orthorhombic Au2Zn2Ga in Pmmn, orthorhombic was studied in DFT-r2SCAN, where its plasma frequency equals 7.57 eV, its rms Fermi velocity equals 11.7 ×10⁵ m/s, its resistivity times mean free path equals 10.2 ×10⁻¹⁶ Ω m², its lowest plasma frequency equals 6.34 eV, its highest plasma frequency equals 8.40 eV and its resistivity times mean free path along best axis equals 8.43 ×10⁻¹⁶ Ω m².
Within DFT-r2SCAN, SrCa2Ge4 in Immm is found to have a plasma frequency of 3.63 eV, a rms Fermi velocity of 5.90 ×10⁵ m/s, a resistivity times mean free path of 23.3 ×10⁻¹⁶ Ω m², a lowest plasma frequency of 2.48 eV, a highest plasma frequency of 4.90 eV and a resistivity times mean free path along best axis of 13.9 ×10⁻¹⁶ Ω m².
tetragonal YPtAu2 in I4/mmm, tetragonal was studied in DFT-r2SCAN, where its plasma frequency equals 5.06 eV, its rms Fermi velocity equals 7.30 ×10⁵ m/s, its resistivity times mean free path equals 15.1 ×10⁻¹⁶ Ω m², its lowest plasma frequency equals 4.89 eV, its highest plasma frequency equals 5.14 eV and its resistivity times mean free path along best axis equals 15.0 ×10⁻¹⁶ Ω m².
cubic ScTiNiIr in F-43m, cubic was studied in DFT-r2SCAN, where its plasma frequency equals 2.64 eV, its rms Fermi velocity equals 2.51 ×10⁵ m/s and its resistivity times mean free path equals 19.6 ×10⁻¹⁶ Ω m².
Within DFT-r2SCAN, Y5ZrPt6 in Immm is found to have a plasma frequency of 5.16 eV, a rms Fermi velocity of 5.99 ×10⁵ m/s, a resistivity times mean free path of 11.7 ×10⁻¹⁶ Ω m², a lowest plasma frequency of 4.43 eV, a highest plasma frequency of 5.55 eV and a resistivity times mean free path along best axis of 10.3 ×10⁻¹⁶ Ω m².
tetragonal Ba3Gd2O7 in I4/mmm, tetragonal was studied in DFT-r2SCAN, where its plasma frequency equals 2.61 eV, its rms Fermi velocity equals 6.58 ×10⁵ m/s, its resistivity times mean free path equals 47.3 ×10⁻¹⁶ Ω m², its lowest plasma frequency equals 0.04 eV, its highest plasma frequency equals 3.20 eV and its resistivity times mean free path along best axis equals 31.5 ×10⁻¹⁶ Ω m².
hexagonal V4InGeN2 in P-6m2, hexagonal was studied in DFT-r2SCAN, where its plasma frequency equals 2.74 eV, its rms Fermi velocity equals 2.91 ×10⁵ m/s, its resistivity times mean free path equals 20.3 ×10⁻¹⁶ Ω m², its lowest plasma frequency equals 1.65 eV, its highest plasma frequency equals 3.15 eV and its resistivity times mean free path along best axis equals 15.2 ×10⁻¹⁶ Ω m².
Within DFT-r2SCAN, orthorhombic YCu5Au7 in Imm2, orthorhombic is found to have a plasma frequency of 4.92 eV, a rms Fermi velocity of 7.13 ×10⁵ m/s, a resistivity times mean free path of 15.4 ×10⁻¹⁶ Ω m², a lowest plasma frequency of 4.39 eV, a highest plasma frequency of 5.20 eV and a resistivity times mean free path along best axis of 14.4 ×10⁻¹⁶ Ω m².